Calculated properties

At the r2SCAN ΔSCF on r2SCAN+rVV10 geometries level, a surface Cu atom (bonded to 9 Cu, and to Cl of the adsorbate; level with the adsorbate-free surface's top heavy atom; one of 9 alike) beside the adsorbed product of the step MoCl3* → MoCl2* + Cl* (earlier: MoCl5 dissociates at its bond to Cl, then the fragment gives Cl to the face) on Cu(111) (clean surface) (1.14 nm⁻² coverage) (remark: its lab check passed, but had no case like this; the product may have lower forms) shows a core-level Cu 2p3/2 binding energy (from the Fermi level, calibrated to one measured line) of 932.65 eV, a core-level Cu 2p3/2 binding-energy shift (relative to the substrate's own line) of -0.16 eV, an initial-state part of the Cu 2p3/2 shift (relative to the substrate's own line) of -0.37 eV and a final-state (screening) part of the Cu 2p3/2 shift (relative to the substrate's own line) of 0.21 eV.